Computed values

Compound  Space group  Case  Method  Remark  Result
CuAg5  Amm2  (010)-oriented surface, 8.4 Å film  r2SCAN  -  mean nearest-neighbour (NN) spacing 2.674 Å; slab thickness d between the centres of the outermost atoms 7.268 Å; smallest interatomic separation 2.427 Å
W3MoC4  P-6m2  (11-20) surface, 7.2 Å film  r2SCAN+SOC  doubtful  density of electronic states g(E) within roughly 0.2 eV on either side of the Fermi level 0.360 states/eV per atom
ordered MgS0.2Te0.6Se0.2  Cm  -  SCAN  doubtful: it includes the strain energy of another functional's geometry  mixing energy relative to Mg5SSe4 and Mg5STe4 in the Imm2 structure 7.022 meV atom⁻¹
TaSe2H  R3m  2D form, 2 layers  mBEEF  -  calculated E_gap 2.27 eV
Sn2SiTeSe2S  Cm  -  r2SCAN  -  average volume per atom 32.1 Å³/atom
ordered ZnAl1.5Ga0.5Se4  R-3m  -  PBEsol  -  θD from the mean sound velocity 310.1 K
Ni6In2BiSb  P-6m2  neutral Sb-on-In antisite, 30-atom cell, from the pure elements  LDA  doubtful: it includes the strain energy of another functional's geometry  formation energy -0.36 eV
Pd3PtSb  C2/m  -  HSE06  doubtful: this method may have relaxed the cell to another structure than the given one  density of electronic states g(E) within roughly 0.4 eV on either side of the Fermi level 0.351 states/eV per atom